Calculated properties

La8Ge5Te (space group I-4) by DFT (r2SCAN) (remark: the magnetic order is undecided) -> magnetic moment per atom 0.11 μ_B/atom
FeSi-type RuSi (space group P2_13) by DFT (r2SCAN) -> magnetic moment per atom 0.00 μ_B/atom
Sc2O (space group Fd-3m) by DFT (r2SCAN) -> magnetic moment per atom 0.00 μ_B/atom
fergusonite NbLuO4 (space group C2/c) by DFT (r2SCAN) -> magnetic moment per atom 0.00 μ_B/atom
Ru2LaGe2 (space group I4/mmm) by DFT (r2SCAN) -> magnetic moment per atom 0.00 μ_B/atom
Ti2WSi6 (space group C222) by DFT (PBEsol) -> magnetic moment per atom 0.00 μ_B/atom
CaI2 (space group P-3m1) by r2SCAN+rVV10 -> magnetic moment per atom 0.00 μ_B/atom
La3Ga4 (space group Immm) by r2SCAN+rVV10 -> magnetic moment per atom 0.00 μ_B/atom